compound	symmetry	system	experiment	functional	remark	result
monoclinic Al4 F25 H7 Li20	Cm, monoclinic	-	-	r2SCAN	-	formation energy from the elements -2.69 eV/atom
tetragonal Al1 Au2 Ir2 Ti2(110) surface	I4/mmm, tetragonal	slab: large	-	r2SCAN	-	r²SCAN ΔE_ads(F) -1.82 eV
tetragonal Al1 I4 Li2 Pd5	I4/mmm, tetragonal	-	-	r2SCAN+rVV10	-	formation energy from the elements -0.72 eV/atom
Ga3AlTa2Sb2O16	P2	carriers: electrons	-	HSE06 with spin-orbit coupling where it matters, over all directions	-	conduction-band effective mass 0.59 mₑ
Sc4Nb4F27	P-1	-	-	r2SCAN	the magnetic order is undecided	highest magnetic moment on any atom 0.78 μ_B; energy gain of the FM state over the most stable alternative spin configuration -1 meV per magnetic atom
rhombohedral Cu3 Ge1 O11 Ta3	R-3c, rhombohedral	-	-	r2SCAN+U	-	magnetic moment 0.00 Bohr magnetons per atom
AgZn2GaO4	I-42m	(112) surface	-	r2SCAN	-	surface formation energy 1.14 J/m²
monoclinic Al1 Cu16 Si7 Te32 Y1 Zn7	Cm, monoclinic	-	-	HSEsol	-	average volume per atom 26.4 A^3/atom
chalcopyrite LiInTe2	-	-	band gap 1.5 eV (tetragonal, direct)	HSE06	-	calculated band gap 2.32 eV
cubic Al1 Mo2 Re1(111) surface	Fm-3m, cubic	-	-	r2SCAN	-	surface formation energy 2.66 J/m²
orthorhombic Ag3 Al2 Ba1	Cmcm, orthorhombic	-	-	r2SCAN	-	crystallographic density D_x 6.36 g/cm³; energy above the convex hull of competing phases -15 meV per atom; E_coh 3.26 eV/atom; density of states at the Fermi energy 0.45 per eV per atom
monoclinic Se2 Si1	P2_1/c, monoclinic	-	-	r2SCAN	-	magnetic moment 0.00 Bohr magnetons per atom
GdCuHg7Zn7Se8S8	Cm	-	-	r2SCAN+rVV10	the magnetic order is undecided	highest magnetic moment on any atom 6.97 μ_B; volume magnetization μ_0M 0.11 T; energy gain of the FM state over the most stable alternative spin configuration -1 meV per magnetic atom
rhombohedral Al1 Ca2 O6 Sb1	R-3, rhombohedral	-	-	r2SCAN	-	magnetic moment 0.00 Bohr magnetons per atom
rhombohedral Cu49 Ge6 Ni2	R-3, rhombohedral	-	-	r2SCAN	-	modulus of rigidity 51 GPa; elastic modulus (E) 139 GPa
Zr15Ag2Hg2Sn	P42/m	(111) surface	-	r2SCAN+rVV10	-	surface formation energy 2.06 J/m²
Ag7BiC32N24	Cm	-	-	HSE06	-	calculated band gap 1.51 eV
trigonal Co2 Ga3 Ni1	P-3m1, trigonal	-	-	r2SCAN	-	average volume per atom 11.8 A^3/atom
trigonal O48 Sn16 Tc1 Zr7	P-31m, trigonal	-	-	r2SCAN	the magnetic order is undecided	highest magnetic moment on any atom 1.82 μ_B; volume magnetization μ_0M 0.04 T; energy gain of the FM state over the most stable alternative spin configuration 0.0 meV per magnetic atom
rhombohedral ordered SnSe0.75S1.25	R3m, rhombohedral	-	-	r2SCAN	-	magnetic moment 0.00 Bohr magnetons per atom
trigonal Li3 Mo4 N16 Si4 Ti3	P3m1, trigonal	-	-	r2SCAN	-	average volume per atom 10.0 A^3/atom
orthorhombic La2 O7 S1 Sc2 Sr2	Cmmm, orthorhombic	-	-	r2SCAN	-	average volume per atom 16.1 A^3/atom
rhombohedral Mn5 O8	R-3m, rhombohedral	-	-	r2SCAN+U	-	formation energy from the elements -1.97 eV/atom
perovskite CsCaH3	Pm-3m, cubic	-	-	r2SCAN+rVV10	-	calculated band gap 3.57 eV
Hf2GeN	P63/mmc	(10-11) surface	-	r2SCAN	-	work function 3.73 eV
tetragonal Al5 Be1 Cu4 Li1 Mg9 Te20	I-4, tetragonal	-	-	r2SCAN+rVV10	-	average volume per atom 29.7 A^3/atom
LaYS2F2	P63mc	-	-	r2SCAN+rVV10	-	average volume per atom 21.3 A^3/atom
B1 YSb	-	-	bulk modulus 66 GPa (NaCl type)	r2SCAN+rVV10	-	bulk modulus B_0 66 GPa
orthorhombic In2 Mn3 Pd2 Rh4 Sn1	Pmmn, orthorhombic	-	-	r2SCAN	-	average volume per atom 15.6 A^3/atom
InGaTeSe	P-6m2	-	-	r2SCAN+rVV10	-	modulus of rigidity 16 GPa; elastic modulus (E) 40 GPa
tetragonal ordered GaSb0.5P0.5	I-42d, tetragonal	-	-	HSE06	-	calculated minimum vertical gap between the valence and conduction bands 1.58 eV; calculated E_gap with SO coupling 1.46 eV; crystallographic density D_x 5.01 g/cm³; energy above the convex hull of competing phases 39 meV per atom
trigonal Al2 Ge2 Hf1(01-12) surface	P-3m1, trigonal	-	-	r2SCAN	-	surface formation energy 0.75 J/m²